First-principles data

At the transition-state theory on r2SCAN+rVV10 level, the reaction O-H* + Ru(EtCp)2 → O-Ru(EtCp)* + EtCpH (Ru(EtCp)2 = bis(ethylcyclopentadienyl)ruthenium) at a full inhibitor layer of dichlorodimethylsilane (bound by SiMe2Cl2 + H* → SiC2H6Cl* + HCl; 2.8 per nm²) on amorphous SiO2 with 4.1 OH per nm² (1.45 nm² cell, gas at 10 Pa) (remark: not checked against measurements; one patch of a glass that a learned potential made; the slab has a lower form; with estimated vibrations) shows a log10 of the net rate per site in s⁻¹, ignoring competing reactions (150 °C) of -24.5, a log10 of the net rate per site in s⁻¹, ignoring competing reactions (250 °C) of -20.4 and a log10 of the net rate per site in s⁻¹, ignoring competing reactions (350 °C) of -17.6.